When ZrMoGeC [P-6m2] is calculated with isotropic Eliashberg theory in r²SCAN, the T<sub>c</sub> (iso. Eliashberg, r2SCAN) is 2.5 K.
We ran isotropic Eliashberg theory in r²SCAN on HgRa [No. 63] and found that its T<sub>c</sub> (iso. Eliashberg, r2SCAN) is 0.4 K.